CoThI (P$\bar{3}$m1, No. 164) / r2SCAN+rVV10 / exfoliation energy (E$_{exf}$): 16.2 meV/Å² / monolayer ionization potential: 4.385 eV / net magnetic moment per unit area of a freestanding monolayer: 0 μB per nm² / calculated bandgap difference ΔE$_{g}$ (isolated layer minus bulk crystal): 0.00 eV / vacuum potential step across an isolated monolayer: 0.00 eV